- TaWRu₄Rh₂ (P4/mmm, no. 123): WC density of states within about 0.2 eV of the Fermi energy 0.843 states/eV per atom
- Cu₂Te₂S (C2/m, no. 12), +1.5% (001) biaxial strain: optB86b-vdW density of states within about 0.2 eV of the Fermi energy 0.439 states/eV per atom
- NbZrSnSe₆ (R3, no. 146): BEEF-vdW density of states within about 0.2 eV of the Fermi energy 0.297 states/eV per atom
- Si₅C₂Ge₃ (R3m, no. 160), at p = 6 GPa: HSE density of states within about 0.2 eV of the Fermi energy 0.097 states/eV per atom
- Ir2MgAl (P4/mmm): GGA-PBEsol density of states within about 0.2 eV of the Fermi energy 0.305 states/eV per atom, average v_F 7.861 10⁵ m/s, G_Hill 110.4 GPa, Hill-averaged Young's modulus 278.1 GPa, second-order elastic constant C11 332.5 GPa, second-order elastic constant C12 135.9 GPa
- LaPd₄Au (Cmmm, no. 65), lattice fixed to that of LaPd₄Cu: GGA-PBEsol density of states within about 0.2 eV of the Fermi energy 0.584 states/eV per atom, direction-averaged Drude plasma frequency 4.377 eV, ρ_0λ averaged over transport directions 13.05 10⁻¹⁶ Ω m²
- barium antimonate (P4/mmm, no. 123), +1% (001) biaxial strain: r²SCAN density of states within about 0.2 eV of the Fermi energy 0.205 states/eV per atom, ΔE vs. the undeformed cell 2.980 meV atom⁻¹, mean in-plane stress (negative in compression) 3.345 GPa
- HfSnO (P3m1, no. 156): GGA-PBEsol density of states within about 0.2 eV of the Fermi energy 0.296 states/eV per atom, average v_F 6.922 10⁵ m/s
- ZrV₃C₄ (Pm-3m, no. 221), lattice fixed to that of ZrTa₃C₄: optB88-vdW density of states within about 0.2 eV of the Fermi energy 0.722 states/eV per atom
- Hf2SiB6 (P6/mmm): GGA-PBEsol density of states within about 0.2 eV of the Fermi energy 0.201 states/eV per atom, G_Hill 162.7 GPa, Hill-averaged Young's modulus 384.7 GPa, second-order elastic constant C11 451.3 GPa, second-order elastic constant C12 140.7 GPa, second-order elastic constant C13 90.57 GPa
- CoNi₄Al₅ (P4/mmm, no. 123): HSE density of states within about 0.2 eV of the Fermi energy 0.285 states/eV per atom
- ScZrZn (P4/nmm, no. 129), lattice fixed to that of ScZrAl: LDA density of states within about 0.2 eV of the Fermi energy 1.173 states/eV per atom
- Ta2Nb2CN (Pm): SCAN density of states within about 0.2 eV of the Fermi energy 0.395 states/eV per atom
- InGa3PSb3 (P3m1): HSE density of states within about 0.2 eV of the Fermi energy 0.040 states/eV per atom
- CaSn2As (P4/mmm): LAK density of states within about 0.2 eV of the Fermi energy 0.444 states/eV per atom
- W2NbB2 (P4/mbm): GGA-PBEsol density of states within about 0.2 eV of the Fermi energy 0.506 states/eV per atom, G_Hill 187.0 GPa, Hill-averaged Young's modulus 468.2 GPa, second-order elastic constant C11 585.3 GPa, second-order elastic constant C12 156.4 GPa, second-order elastic constant C13 199.4 GPa
- NiSnSb (R-3m, no. 166): LDA density of states within about 0.2 eV of the Fermi energy 0.527 states/eV per atom
- MnCo (Pmma, no. 51), +0.5% (001) biaxial strain: HSEsol density of states within about 0.2 eV of the Fermi energy 0.420 states/eV per atom, average v_F 5.792 10⁵ m/s, ΔE vs. the undeformed cell 1.125 meV atom⁻¹, mean in-plane stress (negative in compression) 3.631 GPa
- Ti₄AgAl₃ (I4/mmm, no. 139): LDA density of states within about 0.2 eV of the Fermi energy 0.828 states/eV per atom
- HfTi₂Zn₃ (P-3m1, no. 164): PBEsol+SOC density of states within about 0.2 eV of the Fermi energy 0.401 states/eV per atom
- NbRu (P4/nmm): LDA density of states within about 0.2 eV of the Fermi energy 1.020 states/eV per atom, average v_F 2.953 10⁵ m/s
- ω-niobium metal (P6/mmm, no. 191), [1-100] axis strained uniaxially by +3%: rMS-RPBEl density of states within about 0.2 eV of the Fermi energy 0.988 states/eV per atom, average v_F 4.414 10⁵ m/s, ΔE vs. the undeformed cell 7.666 meV atom⁻¹, uniaxial stress (tension positive) 4.721 GPa
- LaCoP (I4₁md, no. 109), +0.8% (001) biaxial strain: PBEsol+SOC density of states within about 0.2 eV of the Fermi energy 1.058 states/eV per atom
- Ti₂MoSn (Cmcm, no. 63): LDA density of states within about 0.2 eV of the Fermi energy 0.481 states/eV per atom